Computed values

At the HSE06 level, the (100) surface of VRh (Cmmm) (17.3 Å film) (remark: doubtful: it includes the strain energy of another functional's geometry) shows a γ_surf of 3.26 J m⁻².
At the r2SCAN level, the (11-20) rhombohedral Pt2NiCu5 surface (R3m, #160) (6.6 Å thick) shows an average distance from each atom to its closest neighbor of 2.460 Å, a z_max − z_min of the slab's atomic positions of 5.346 Å and a shortest interatomic distance of 2.403 Å.
At the PBEsol level, a neutral Ge-on-Pd antisite in NbPdGe (P-62m) (27-atom cell, from the pure elements) shows an E_form of 1.40 eV.
According to vdW-DF3-opt1, Ge substituting for Ga in ScIrGa (Pnma) (1 in 8) has a DOS within ~0.4 eV of EF of 0.528 states/eV per atom.
At the r2SCAN level, YWO4 (C2/c) shows a volume of 12.1 Å^3/atom.
According to N12, a neutral Zn vacancy defect (Vac(Zn)) (site 3 of 4) in triclinic Zn7Ga3 (P-1, #2) (supercell of 30 atoms) has a DOS within ~0.4 eV of EF of 0.285 states/eV per atom.
At the SOGGA11 level, Te incorporated on the Sb sublattice (Te(Sb)) in orthorhombic Ga4NP2Sb (Pmm2, #25) (site fraction 1/4) shows a DOS within ~0.4 eV of EF of 0.171 states/eV per atom.
At the PET-OMAD-S (machine-learned potential) level, orthorhombic SrPtAuAl5 (Imm2, #44) shows a bulk modulus K of 84 GPa.
According to r²SCAN+SOC, tetragonal TiW2 (I4/mmm, #139) has a volume of 15.9 Å^3/atom.
At the LDA level, a neutral Be vacancy defect (Vac(Be)) in CsCl-type BeTi (64-atom cell, Be-rich growth conditions) (remark: doubtful: it includes the strain energy of another functional's geometry) shows an E_form of 1.84 eV.
At the GFN1-xTB (tight binding) level, P incorporated on the S sublattice (P(S)) (6-fold site) in hexagonal Nb3S4 (P63/m, #176) (site fraction 1/16) shows a DOS within ~0.4 eV of EF of 0.950 states/eV per atom.
At the rVV10 level, trigonal RuPt2O6 (P-31m, #162) shows a bulk modulus K of 83 GPa.